Calculated properties

Formula; Space group; Case; Method; Remark; Result
Sr7CoMn4Sb4O24; P1, #1; -; HSE06; -; enthalpy of formation -2.16 eV per atom
Ba2Ag2Se3; R-3m, #166; -; HSE06; -; calculated band gap 2.13 eV
BaCu2GeTe4; Ama2; (131) surface; r2SCAN+rVV10; -; γ_surf 0.41 J m⁻²
Sr4Hf3GeO12; P-1, #2; neutral Hf-site vacancy (V_Hf); r2SCAN; -; ΔM_tot per vacancy 0.00 μB
Ta4NbRh; Cmmm, #65; -; r2SCAN; -; enthalpy of formation -0.24 eV per atom
Zn4Ta2O9; P-3c1, #165; Zn-site vanadium; r2SCAN, against HSE06's band edges; -; "donor energy level below the bottom of the conduction band 1.41 eV; ionization energy of the deepest defect level, measured from the nearer band edge 2.24 eV"
strontium pyroarsenate (Sr2As2O7); C2/m, #12; -; r2SCAN; -; K0 74 GPa
V3GeN; Cmcm, #63; -; PBEsol; -; "G-modulus 91 GPa; E 239 GPa"
zirconium pyrophosphate (ZrP2O7); Pnnm, #58; -; HSE06; -; "calculated lowest direct bandgap 6.11 eV; calculated electronic band gap Eg with SOC included 6.11 eV"
CaNi2P2; I4/mmm, #139; -; r2SCAN; -; volume per atom 14.1 A^3/atom
(011)-oriented Cs2Cd2O3 surface; P21/c, #14; -; r2SCAN; -; E_vac − E_VBM 2.84 eV
Bi2ZnO5; Pbca, #61; -; r2SCAN; -; enthalpy of formation -1.20 eV per atom
(010)-oriented Sc4HfN5 surface; Immm, #71; -; RPBE; -; RPBE molecular adsorption energy of N2 -0.09 eV
Y2Ir2Ga; Immm, #71; -; r2SCAN; -; net spin moment 0.00 μB/atom
Ag2HgGeSeS3; Pc, #7; -; r2SCAN; -; "theoretical density 5.76 g/cm³; E_hull (compound itself excluded from the hull) 9 meV per atom; cohesive energy 2.97 eV per atom"
BiTiNbO6; P1, #1; -; HSE06; -; volume per atom 13.4 A^3/atom
FeVSbO6; P42nm, #102; -; r2SCAN+U; the magnetic order is undecided; net spin moment 0.00 μB/atom
(100)-oriented MgZrZn2 surface; P4/mmm, #123; -; r2SCAN; on the ZrZn side of (100), with the saddle 0.27 eV below the gas; Ea(H2(g) dissociative adsorption, r2SCAN) 0 eV
CaMg5O6; C2/m, #12; -; HSE06; -; calculated band gap 6.21 eV
(100)-oriented YPd4Si2 surface; P42/mnm, #136; -; r2SCAN; -; work function Φ 3.28 eV
Sc5Te2; Cmcm; -; r2SCAN+rVV10; -; "theoretical density 5.00 g/cm³; E_hull (compound itself excluded from the hull) 43 meV per atom; cohesive energy 4.50 eV per atom; total DOS at the Fermi energy 0.77 per eV per atom"
orthorhombic aluminum molybdate; -; -; r2SCAN; -; surface V_O formation energy 4.48 eV
Ac2SnTe; I41/amd; neutral Sn vacancy, Sn-rich; r2SCAN+rVV10; -; formation enthalpy 2.55 eV
(221)-oriented ZnSiAsP surface; Cc, #9; -; r2SCAN; -; γ_surf 0.91 J m⁻²